Simulation summary

cadmium beryllium selenide Cd2BeSe3 (space group P3m1, no. 156) | DFT-LDA | computed direct gap Eg,dir 0.998 eV
AlGa3P3As (space group Cm, no. 8) | optB88-vdW | computed direct gap Eg,dir 1.250 eV